Compound, Space group, System, Method, Electron work function [eV]
CaCu9In2 (101) surface, "P4/mbm, #127", -, r2SCAN meta-GGA, 4.13
Fe3PtN (110) surface, "Pm-3m, #221", -, r2SCAN meta-GGA, 3.77
ZnRh4O8 (100) surface, "Imm2, #44", -, r2SCAN meta-GGA, 5.17
TaFeCo, Imma, (013) surface, r2SCAN meta-GGA, 4.36
PdGaSn, F-43m, (110) surface, DFT (PBEsol), 4.54
Ta2N3 (0001) surface, "P63/mmc, #194", -, r2SCAN meta-GGA, 6.37
CsLa3SnTe3, P2/m, (11-3) surface, r2SCAN+rVV10, 3.40
CuMg2N2 (110) surface, "I4/mmm, #139", -, r2SCAN+rVV10, 4.63
Cu2NiGe (20-21) surface, "P-3m1, #164", -, r2SCAN meta-GGA, 4.78
Ti3Ga2N2, P-3m1, (0001) surface, r2SCAN meta-GGA, 4.26
ScTiGa4, I-4m2, (118) surface, r2SCAN meta-GGA, 4.16
YAg2Ga (112) surface, "Pmma, #51", -, r2SCAN meta-GGA, 3.42